{"compound": "linzhiite (iron disilicide)", "system": "Sb dopant on a Fe site, 1-in-8 replacement", "method": "MACE-MPA-0 (machine-learned potential)", "ΔE_sub [eV]": 5.92}
{"compound": "beta1-Cu3Al", "system": "Au dopant on an Al site, 1-in-8 replacement", "method": "r²SCAN", "remark": "doubtful", "ΔE_sub [eV]": 0.87}
{"compound": "AlB2-type magnesium diboride", "system": "Nb dopant on a Mg site, 1-in-8 replacement", "method": "PET-OMat-S (machine-learned potential)", "ΔE_sub [eV]": -1.80}
{"compound": "SrCa3Hf4O12", "space_group": "Pm, No. 6", "system": "Sb dopant on a Ca site (site 2 of 3), 1-in-6 replacement", "method": "r2SCAN+rVV10", "ΔE_sub [eV]": 6.60}
{"compound": "Sc5AlN6", "space_group": "P-3m1, No. 164", "system": "Y dopant on a Sc site (site 3 of 3), 1-in-20 replacement", "method": "vdW-DF3-opt1", "remark": "doubtful: it includes the strain energy of another functional's geometry", "ΔE_sub [eV]": 1.19}
{"compound": "CsMg2Cd2As3", "space_group": "Pmmm, No. 47", "system": "Hg dopant on a Cd site, 1-in-8 replacement", "method": "HSE", "remark": "doubtful: it includes the strain energy of another functional's geometry", "ΔE_sub [eV]": 0.42}
{"compound": "Sn2AsTe", "space_group": "P-3m1, No. 164", "system": "P dopant on a Te site (site 2 of 2), 1-in-9 replacement", "method": "HSE", "ΔE_sub [eV]": 0.82}
{"compound": "BaSr3Zr4O12", "space_group": "Pm, No. 6", "system": "Sn dopant on a Zr site (site 1 of 2), 1-in-8 replacement", "method": "r2SCAN+D3(BJ)-ATM", "remark": "doubtful: it includes the strain energy of another functional's geometry", "ΔE_sub [eV]": 5.37}
{"compound": "Ba3PAs", "space_group": "Cmmm", "system": "Ge substituting for As (4-fold site), 1 in 6", "method": "PET-OMat-S (machine-learned potential)", "ΔE_sub [eV]": 1.73}
{"compound": "Rb2ZnGeSe4", "space_group": "I-42m, No. 121", "system": "Al dopant on a Zn site, 1-in-4 replacement", "method": "r²SCAN", "ΔE_sub [eV]": 0.25}
{"compound": "CdZn3S3Se", "space_group": "P3m1, No. 156", "system": "Hg dopant on a Cd site (next to 4 S), 1-in-8 replacement", "method": "HSE", "remark": "doubtful: it includes the strain energy of another functional's geometry", "ΔE_sub [eV]": 1.09}
{"compound": "Ca5Ir3O12", "space_group": "P-62m", "system": "Li substituting for Ca (6-fold site), 1 in 10", "method": "r²SCAN", "ΔE_sub [eV]": 4.07}
{"compound": "BiGaO3", "space_group": "Pmc21", "system": "Ge substituting for Bi, 1 in 6", "method": "r²SCAN", "ΔE_sub [eV]": 1.11}
{"compound": "Cs2PtP2", "space_group": "C2/c, No. 15", "system": "C dopant on a P site, 1-in-12 replacement", "method": "AM05", "remark": "doubtful: it includes the strain energy of another functional's geometry", "ΔE_sub [eV]": 3.39}
{"compound": "beta-Ti3Au", "system": "W dopant on an Au site, 1-in-8 replacement", "method": "BEEF-vdW", "ΔE_sub [eV]": 1.43}
{"compound": "Mg6InSn", "space_group": "P4/mmm", "system": "Tl substituting for In, 1 in 8", "method": "SevenNet-0 (machine-learned potential)", "ΔE_sub [eV]": 0.21}